The (10-12) face of SnZnY [P63/mmc, #194] was studied in r2SCAN, where its surface energy equals 1.26 J/m2. The (110) face of ordered Cd0.375Zn0.625Br2 [P2/m, #10] was studied in r2SCAN+rVV10, where its surface energy equals 0.23 J/m2. The (100) face of Rh3NiFe8 [P4/mmm, #123] was studied in r2SCAN, where its surface energy equals 2.25 J/m2. The (120) surface of K3Pb5ThF17 [Pm] was studied in r2SCAN, where its surface energy equals 0.38 J/m2. The (013) face of GaSi4As [P212121, #19] was studied in r2SCAN, where its surface energy equals 1.24 J/m2. Within r2SCAN, the (10-14) face of Ga2CaN2 [R-3m, #166] is found to have a surface energy of 0.84 J/m2. The (10-10) surface of PtGa [P63/mmc] was studied in r2SCAN, where its surface energy equals 1.07 J/m2. Within r2SCAN, the (102) face of U2PbO2 [I4/mmm, #139] is found to have a surface energy of 0.91 J/m2. The (001) face of Si2O3Se [Ima2, #46] was studied in r2SCAN+rVV10, where its surface energy equals 1.06 J/m2. The (10-2) face of ordered In0.75Ga0.25S [Pm, #6] was studied in r2SCAN+rVV10, where its surface energy equals 0.71 J/m2. The (2-1-13) face of SnRu4Sc3 [R3, #146] was studied in r2SCAN, where its surface energy equals 1.57 J/m2. Within r2SCAN, the (01-15) face of La2CaSi2S2 [R-3m, #166] is found to have a surface energy of 0.86 J/m2.